Calculated properties

Cd5S4Se in Cm
functional: PET-OMat-S (machine-learned potential)
lowest q = 0 optical phonon frequency ν_opt (minus sign if imaginary): 41.44 1/cm

Li2Ga in Cmcm, +2% uniaxial strain along [010]
functional: PET-MAD-S 1.6 (machine-learned potential)
lowest q = 0 optical phonon frequency ν_opt (minus sign if imaginary): 81.28 1/cm

PdBe2O4 in Cmmm
functional: r2SCAN+D3(BJ)
lowest q = 0 optical phonon frequency ν_opt (minus sign if imaginary): -400.5 1/cm
⟨ε_∞⟩: 5.473
long-wavelength refractive index n_∞ averaged over polarisation directions: 2.339

Sn7S5Se2 in R-3m
functional: DFT (r2SCAN)
lowest q = 0 optical phonon frequency ν_opt (minus sign if imaginary): -70.75 1/cm

Ir5Rh3 in P4/mmm
functional: hybrid DFT (HSE06)
lowest q = 0 optical phonon frequency ν_opt (minus sign if imaginary): 68.92 1/cm

MoV2TiO6 in R3, -2.4% equibiaxial strain in (11-20)
functional: PET-OMat-S (machine-learned potential)
lowest q = 0 optical phonon frequency ν_opt (minus sign if imaginary): 197.3 1/cm

potassium hexafluoroarsenate (KAsF6) in R-3, using the KPF6 cell parameters
functional: DFT (PBEsol)
lowest q = 0 optical phonon frequency ν_opt (minus sign if imaginary): 56.16 1/cm
⟨ε_∞⟩: 2.068
long-wavelength refractive index n_∞ averaged over polarisation directions: 1.438
extraordinary minus ordinary refractive index: 0.015

AlGa5N6 in Cmmm, +2% biaxial strain parallel to (001), zero out-of-plane strain
functional: DFT (PBEsol)
lowest q = 0 optical phonon frequency ν_opt (minus sign if imaginary): 131.3 1/cm